First-principles data

- 4H-SiC, Zn<sub>i</sub> center: DFT-HSE06 nearest-neighbor Zn-C distance (charge state +2) 1.94 Å, nearest-neighbor Zn-C distance (charge state 0) 1.86 Å